Computed values

Q: What does r²SCAN give for Mn substituting for Ti at the (131) twin boundary in C54 TiSi2 (1.37 solute atoms per nm², with a the shortest axis and c the longest) (remark: not checked against measurements)?
A: The E_seg (best site, relative to the matching site in bulk TiSi2, negative if bound) is -0.30 eV.

Task: estimate the r2SCAN+rVV10 on rev-vdW-DF2 geometries result for an ordered monolayer of the sulfonic acid C18H38O3S (R-SO3H → RSO3* + H*, R = octadecyl, H* on a surface anion) on unmodified MgO (100) surface (remark: not checked against measurements; a small difference, which magnifies errors).
Answer: reaction energy ΔE_r per molecule inserted into the monolayer (from 3.25 to 3.79 molecules/nm², negative if downhill) -1.9 eV and reaction energy ΔE_r per molecule inserted into the monolayer (from 3.79 to 4.55 molecules/nm², negative if downhill) -5.3 eV

Q: What does r2SCAN+rVV10 on rescaled rev-vdW-DF2 geometries give for outward migration of atomic nitrogen at the scandium-terminated (010) surface of ScSi (axes c < a < b, 1.7 N atoms/nm², from the most stable site within 2.15 Å below the surface to the most stable surface site) (remark: not checked against measurements)?
A: The ZPE-uncorrected overall barrier is 1.31 eV.

Task: estimate the GGA-PBEsol result for interstitial Cl at the 1/2⟨111⟩ edge dislocation in Nb in Im-3m (Burgers vector 1/2⟨111⟩, line along ⟨112⟩, glide plane (110), one defect per 8.0 Å of line).
Answer: d_NN(Cl) at the dislocation core 2.36 Å, net charge of Cl at the dislocation core from Löwdin population analysis 0.27 e, lowest-energy site to core center distance 1.5 Å and excess Voronoi volume of its most stable site in the clean dislocation core 4.8 %

Task: estimate the r2SCAN molecular dynamics result for the recoil ejection of OH from the surface of a-HfO2 dosed with 0.8 HBr per nm², starting from the bare surface (OH with 2 O-Hf bonds to the surface given 8.44 eV of translational energy straight out along the normal, its O starting 1.17 Å under the highest atom, single run in a 1.19 nm² cell at 0 K) (remark: a learned potential made the glass).
Answer: net spin moment inside the atomic spheres of the OH at 62.64 fs 0.49 Bohr magnetons and net spin moment inside the atomic spheres of the OH at 79.29 fs 0.50 Bohr magnetons

Q: What does r2SCAN with a full core hole give for an O atom (neighbours Ga at 1.88 Å (which has 3 O), In at 2.05 Å (5 O), In at 2.18 Å (6 O); 2.96 Å from the defect) at an O vacancy (charge 0; the missing O was bonded to 1 In, 1 Ga and 1 Zn; nearest metals Ga at 1.4 Å, Zn at 1.6 Å, In at 2.1 Å, Zn at 3.3 Å and Zn at 3.4 Å) in amorphous multicomponent oxide with In, Ga and Zn cations in a mole ratio of 5:1:3 (spectral broadening 1 eV, measured ZnO peak used as the energy calibration standard) (remark: such values missed their lab check; a learned potential made the glass)?
A: The O K-edge absorption onset at a cross section of 0.25 Mb is 531.77 eV, the O K-edge XAS centroid (528–548 eV) is 538.20 eV, the X-ray absorption peak energy E_p (O K edge, 1st of 3 peaks) is 533.4 eV, the O K-edge photoabsorption peak location (no. 2 of 3) is 536.9 eV and the energy of the 3rd of 3 peaks in the O K-edge XAS spectrum is 543.8 eV.

Task: estimate the r2SCAN on r2SCAN+rVV10 geometries result for one H2O molecule in SnO2 in non-crystalline form (energetically preferred site in one glass model, centered 2.27 Å from the nearest atom of the unperturbed network, closest approach H–O at 1.40 Å) (remark: not checked against measurements; a learned potential made the glass; for the intact gas, which may also react with the glass).
Answer: ΔE_sol (free gas → dissolved state, negative if exothermic) -0.42 eV

Q: What does GGA-PBEsol give for SiO2 in P41212 (α-cristobalite structure, in shear on (011) along [100], other stresses relaxed)?
A: The true (Cauchy) shear stress when sheared by 1.4% is 0.47 GPa, the true (Cauchy) shear stress when sheared by 3.5% is 1.15 GPa, the true (Cauchy) shear stress when sheared by 7% is 2.29 GPa, the true (Cauchy) shear stress when sheared by 10.5% is 3.39 GPa, the true (Cauchy) shear stress when sheared by 14% is 4.46 GPa and the true (Cauchy) shear stress when sheared by 17.5% is 5.50 GPa.